DFT results

Within r²SCAN, Ca4Pd3Zn (space group Pmm2) is found to have an E_f of -0.60 eV/atom. Cd2Pb4S3Se3 (space group P1) (in the unit cell of Cd2Hg4Se3S3) was studied in r²SCAN, where its electron effective mass equals 0.35 mₑ. Al2Ir2MnPdTi2 (space group P-4m2) was studied in TM (remark: doubtful: it includes the strain energy of another functional's geometry), where its E_f equals -0.83 eV/atom. Within vdW-DF-cx, AlRu5Ta4 (space group P4/mmm) is found to have an electronic density of states near the Fermi level (within about 0.2 eV) of 0.756 states/eV per atom.